| Formula | Space group | System | Method | Calculated widest gap near the Fermi level [eV] | Calculated gap between filled and empty levels [eV] |
|---|---|---|---|---|---|
| RaAl2Te4 | I422 | Y substituting for Ra, 1 in 4 | HSE06 | 1.718 | 0.000 |
| Cd8S6SeTe | R3m | - | HSE06 | 0.535 | 0.535 |